* tetragonal Ir₄ScZn₈ (I4/mmm): DFT-r2SCAN hyperbolic spectral bandwidth Δ(ħω) 0.00 eV, mean interband ε″ (800–2500 nm) 22
* MAX-phase Cr₂GaN: DFT-r2SCAN Cr-3d N(E_F) per eV per Cr atom 0.83, Ga-4s N(E_F) per eV per Ga atom 0.017, Ga-4p N(E_F) per eV per Ga atom 0.12, N-2p N(E_F) per eV per N atom 0.080
* YMn6AlGe5 (P-6m2): DFT-r2SCAN Ge 4s orbital occupancy per atom 1.4, DOS-weighted average of E − E_F over occupied Ge 4s states -8.86 eV, Ge 4p orbital occupancy per atom 3.0, DOS-weighted average of E − E_F over occupied Ge 4p states -3.38 eV
* monoclinic Ca₃Pt₃Si (C2/m): DFT-r2SCAN CIE 1976 lightness 74, redness (a*) 2, CIE 1976 b* coordinate 4, CIE 1976 a,b chroma 4
* tetragonal Ga₄Ru₅Sc (P4/mmm): DFT-r2SCAN imaginary part of the interband dielectric function at 3 eV 14, imaginary part of the interband dielectric function at 5 eV 8.4
* tetragonal MgPd₆W (P4/mmm): DFT-r2SCAN CIE 1976 lightness 83, redness (a*) 0.00, CIE 1976 b* coordinate -1, CIE 1976 a,b chroma 1
* orthorhombic As₂BaMg₂ (Fddd): r2SCAN+rVV10 formation energy from the elements -1.09 eV atom⁻¹
* tetragonal AuFe₂Ni₉ (P4/mmm): DFT-r2SCAN ρ × λ (worst axis) 11.9 ×10⁻¹⁶ Ω m², spin polarisation of the current 68 %